Within GFN1-xTB (tight binding), rhombohedral Ge$_{7}$Si$_{3}$ (R3m) is found to have a shear modulus (Hill average) of 37.19 GPa, a Young's modulus (Hill average) of 95.43 GPa, an elastic constant C11 of 127.9 GPa, an elastic constant C12 of 49.06 GPa and an elastic constant C13 of 43.24 GPa. Within PET-OMat-S (machine-learned potential), tetragonal scandium yttrium nitride Sc$_{2}$YN$_{3}$ (I4/mmm) is found to have a shear modulus (Hill average) of 133.6 GPa, a Young's modulus (Hill average) of 319.0 GPa, an elastic constant C11 of 355.5 GPa, an elastic constant C12 of 73.52 GPa, an elastic constant C13 of 89.39 GPa and an elastic constant C33 of 347.8 GPa. Within MACE-MPA-0 (machine-learned potential), orthorhombic Mn-Hg-Ga compound MnHg$_{2}$Ga$_{2}$ (Fmmm) (remark: not the ground state) is found to have a shear modulus (Hill average) of 30.71 GPa and a Young's modulus (Hill average) of 76.24 GPa. Within SevenNet-l3i5 (machine-learned potential), tetragonal yttrium scandium indium nitride YSc$_{2}$InN$_{4}$ (I-4m2) is found to have a shear modulus (Hill average) of 101.4 GPa, a Young's modulus (Hill average) of 254.4 GPa, an elastic constant C11 of 300.0 GPa, an elastic constant C12 of 101.5 GPa, an elastic constant C13 of 113.5 GPa and an elastic constant C33 of 300.5 GPa.